## V2Pt9Ag (space group P4/mmm), neutral Ag-on-Pt antisite (site 3 of 4), 24-atom cell, from the pure elements
PBEsol results
formation energy: 1.2 eV

## Al₆PdSr₂Zn (space group R3̄), substitutional silicon impurity at the aluminum site, sublattice concentration 1/24
OFR2 results
density of states within about 0.4 eV of the Fermi level: 0.302 states/eV per atom